DFT results

We ran optB88-vdW on rev-vdW-DF2 geometries on an ordered monolayer of the alcohol C4H10O (R-OH → RO* + ½ H2, R = butyl) on bare Co(0001) (4.76 molecules per nm², 1 per cell) (remark: not checked against measurements; noisy by about 0.05 eV) and found that its substrate work function before coating is 5.24 eV.
When the complex formed by Si-site Al and Si-site C in beta-N4Si3 (P63/m, no. 176) (charge 0, spin 1/2, about C1 symmetry, nucleus: Si with 4 N at 1.72 to 1.74 Å, 1.72 Å from the atom with the most spin, the lower in isotropic coupling's size of 2 such) is calculated with HSE06 (remark: the isotropic part lacks core polarization), the A_iso(²⁹Si) is 29.8 MHz and the anisotropic HF interaction constant b for ²⁹Si (defined by A∥ = a + 2b) is -0.78 MHz.
When antipolar orthorhombic (Pbca) ZrO2 doped with 6.25 cat.% Sc, charge-compensated by oxygen vacancies on 1.56% of the O sites (polar-phase (001) in-plane lattice, ε∥ = -1%, this phase in its lowest-energy epitaxial orientation, single quasirandom Zr30Sc2O63 supercell) is calculated with PBEsol (remark: not checked against measurements), the energy relative to the polar orthorhombic Pca2_1 film is -12.4 meV per formula unit.
When Rh adatom on freestanding 1H-MoS2 (monolayer, ε = 4% biaxial tension) with one S vacancy on each side, nearest to each other is calculated with r2SCAN+rVV10 (remark: this method missed its lab check; may not be converged), the energy at the penetration transition state, referenced to the free atom is -4.79 eV, the transition-state energy of through-layer migration, bulk rhodium as reference is 1.00 eV and the transition-state energy for passing through the sheet, relative to an adatom on the pristine sheet is -1.57 eV.
When the formation of the [InCl3(OH)(H2O)2]⁻ anion by H⁺ release from aqueous [InCl3(H2O)3] is calculated with r2SCAN-D4/SMD//B3LYP-D4 with no outer waters and a literature proton hydration energy (remark: the same calculation in ωB97M-V/SMD missed its lab check; the method's mean absolute error on like measurements is 4.0 log units), the −log Ka at 25 °C is 6.3.
When the complex formed by an interstitial F atom and an interstitial H atom in monoclinic O2Zr (P21/c, no. 14) (charge +1, spin 1/2, about C1 symmetry, nucleus: Zr with 7 O at 2.06 to 2.27 Å, 3.06 Å from the atom with the most spin) is calculated with r2SCAN on HSE06 geometries, the ⁹¹Zr quadrupole coupling constant CQ is -23.4 MHz and the Voronoi atomic spin population ρ is -0.006 electrons.
When an O atom (neighbours Ga at 1.87 Å (which has 4 O), Ga at 1.90 Å (4 O), In at 2.13 Å (5 O); 2.42 Å from the defect) at an O vacancy (charge +2; the missing O was bonded to 3 In and 1 Ga; nearest metals In at 2.2 Å, Ga at 2.4 Å, In at 2.4 Å, In at 2.6 Å and Ga at 3.4 Å) in amorphous InGaZnO4 (a-InGaZnO4) (1 eV broadening, energies calibrated against the measured ZnO peak) is calculated with r2SCAN with half a core hole (remark: not checked against measurements; a learned potential made the glass), the σ_peak (O K-edge absorption, 1st of 2 peaks) is 1.58 Mb and the O K-edge absorption cross section at the 2nd of 2 peaks is 0.84 Mb.
We ran transition-state theory on r2SCAN+rVV10 on the reaction Cl* + B2H6 → H* + B2H5Cl on Cl-covered Si0.5Ge0.5(100)-(2×1) in which both atoms of every dimer carry one Cl each (10 Pa gas pressure, 1.22 nm² cell) (remark: this method missed its lab check on sticking probabilities; a lower path may exist; one random arrangement of the alloy) and found that its Arrhenius activation energy at 250 °C, relative to the adsorbed state is 1.66 eV, its log10 of the frequency factor for reaction of the adsorbed molecule in s⁻¹ at 250 °C is 11.0, its log10 k_fwd (k_fwd in s⁻¹, adsorbed reactant) at 250 °C is -4.9, its common logarithm of the rate coefficient for the reverse process (per second) at 250 °C is 0.2 and its log10 of the fraction of impinging molecules that react at 250 °C is -18.2.
We ran B2GP-PLYP-D3(BJ)//ωB97X-D3(BJ) on the gas-phase dissociative ionization e⁻ + HfCpH → HfH⁺ + Cp + 2 e⁻ (remark: not checked against measurements; a ground state's spin is unsure; a structure keeps a stray imaginary mode) and found that its minimum energy thermochemically required for the reaction at 0 K is 11.44 eV.
We ran r2SCAN+rVV10 on 2-atom Ag cluster on the Al(111) surface (non-reacted adsorption configuration) (remark: this method missed its lab check) and found that its energy of the heaped or upright form less the flat-lying form is 1.32 eV.
When an intermediate of the gas-phase ligand exchange Ni(CH2CHCH2)Cp + AlCl3 → NiCpCl + Al(CH2CHCH2)Cl2 (singlet, with both the old and the new bonds) is calculated with ωB97X-D3(BJ) (remark: spin-contaminated), the S − S(separated reactants) at 298 K and 1 bar is -170.0 J/(mol K), the Hirshfeld charge of the first reactant fragment is 0.24 e and the magnitude of the net spin population on the first reactant's atoms is 0.01.
When the surface reaction SiCl2I* → SiClI* + Cl* on the Ni-terminated δ-Ni2Si(100) surface (axes b < a < c) is calculated with harmonic transition-state theory on rev-vdW-DF2 (remark: this method missed its lab check on barriers; a bond is so stretched that an adsorbate may be little more than its pieces), the log10 kf(200 °C) in s⁻¹ is 9.5, the log10 kf(300 °C) in s⁻¹ is 10.1 and the log10 kf(400 °C) in s⁻¹ is 10.5.
When the band of the Ge-Si stretch of SiH3 bonded to Ge (one mode per cell) at the reacting site before the step SiH3* → SiH* + H2(g) (at two bonded surface atoms (Ge-SiH3 and Ge-H)) on Ge(110) with adsorbed H covering the rest of the surface (lateral cell size 1.4 nm²) is calculated with r2SCAN+rVV10 (remark: not checked against measurements; this method's intensities are noisy on Si and Ge, and weak ones by twofold or more), the out-of-plane IR intensity per cell is 0.0 km/mol.
When c-[C(C(C)(CH3))CHCHC(CH)CHCH]* → c-[C(C(C)(CH3))CHCHC(C)CHCH]* + H* on Ru(10-11) is calculated with r2SCAN+rVV10//rev-vdW-DF2 (remark: not checked against measurements), the surface reaction energy ΔE, each adsorbate in its own cell is -0.23 eV.
We ran r2SCAN + T-matrix and Boltzmann transport on O-site F in c-In2O3 (charge state +1, free-carrier scattering neglected, defect concentration 1 × 10²⁰ cm⁻³, T = 300 K, RTA) (remark: this method missed its lab check on dopants that give free carriers; the defect's scattering is probably a little low; the change in the bonds probably reaches beyond the atoms calculated) and found that its phonon frequency at 50% thermal conductivity accumulation is 1.5 THz and its phonon MFP at 50% thermal conductivity accumulation is 120 nm.
When Si-site Pb in alpha-quartz O2Si (P3221, no. 154) (charge +1, spin 1/2, about C1 symmetry, nucleus: Si with 4 O at 1.58 to 1.70 Å, 1.7 Å from the atom with the most spin) is calculated with PBEsol on HSE06 geometries (remark: HSE06, which gave the structure, may spread the hole too far), the Voronoi atomic spin population ρ is -0.010 electrons.
When an isolated 0.57 nm thick (110) slab of tetragonal Al2Cu (I4/mcm, no. 140) (5 atomic layers, Al termination on both faces, as-cut d12 = 1.35 Å to the subsurface Al layer, ordered F overlayer on the top face, coverage 4.9 atoms nm⁻², T = 300 K, I ∥ [001]) is calculated with PBEsol on rescaled r2SCAN geometries (remark: not checked against measurements), the ballistic Landauer conductance per width is 4.45 G₀/nm, the ballistic conductance normalised to cross-sectional area is 0.608 ×10¹⁵ S/m², the area-normalized ballistic conductance relative to bulk is 0.532, the fraction of bulk conductivity at the same constant scattering time is 0.266 and the ballistic conductance ratio G/G_clean (same crystallographic direction) is 0.646.
We ran RPBE//rev-vdW-DF2 on C2H6* → 2 CH3* on Al/Ir-terminated IrAl(110) and found that its TS energy vs. gas-phase reactant is 3.29 eV.
We ran transition-state theory on HSE06-D3(BJ)//r2SCAN+rVV10 on the reaction H* + H* → H2(g) (recombinative desorption) at two neighbouring top atoms (Al-H and Ga-H) on H-covered GaN(0001) (H on three top atoms in four, 1.05 nm² cell) (remark: r2SCAN+rVV10 missed its lab check on barriers; the products lie above the transition state) and found that its log10(k/s⁻¹) at 700 °C is 2.9, its log10(k/s⁻¹) at 900 °C is 4.7 and its log10(k/s⁻¹) at 1100 °C is 6.1.
We ran optB88-vdW//rev-vdW-DF2 on the reaction Ni(iPr-amd)2(g) + 2 SiH4(g) → NiSi2(s) + 2 CH3CH(CH3)NCCH2(g) + 2 CH3CN(g) + C2H2(g) + 8 H2(g) (iPr-amd: N,N'-diisopropylacetamidinate) (remark: this method missed its lab check, putting depositions too far uphill) and found that its ΔEel for the reaction is 7.40 eV, its Gibbs free energy of reaction at 200 °C and 1 bar partial pressure of each gas is -0.89 eV, its Gibbs free energy of reaction at 300 °C and 1 bar partial pressure of each gas is -2.33 eV and its Gibbs free energy of reaction at 400 °C and 1 bar partial pressure of each gas is -3.78 eV.
When the breaking of the Ge-O bond in a cluster model of SiGe oxide, Ge(OH)2F-OSiH3, on reaction with H3PO4 in the aqueous phase (3 extra explicit H2O, [etchant] = 1 M, associative pathway) is calculated with PBE0-D3(BJ)/SMD//B3LYP-D4 (remark: this method missed its lab check; the change with temperature is unreliable), the log10 of the Eyring rate constant per bond (s⁻¹) at 80 °C and 1 M etchant is 4.9 and the log10 of the Eyring rate constant per bond (s⁻¹) at 160 °C and 1 M etchant is 4.3.
We ran r2SCAN+rVV10//rev-vdW-DF2 on Al(CH3)2BrCl on the γ-TiAl(110) surface terminated by Al (remark: the same calculation in rev-vdW-DF2 missed its lab check; the slab's lower magnetic state isn't used) and found that its formation energy w.r.t. Al(s) + HBr(g) + CH4(g) + HCl(g) + H2(g) is -2.53 eV.
We ran HSE06 on C15 Al2Y (cell and coordinates from the r²SCAN meta-GGA) and found that its ρ₀λ product (constant mean free path approximation) is 18.2 ×10⁻¹⁶ Ω m².
When the gas-phase dissociative electron attachment e⁻ + ScCl3(OH2) → ScCl2(OH2) + Cl⁻ is calculated with CCSD(T)//ωB97X-D3(BJ) (remark: not checked against measurements), the minimum energy thermochemically required for the reaction at 0 K is 1.85 eV.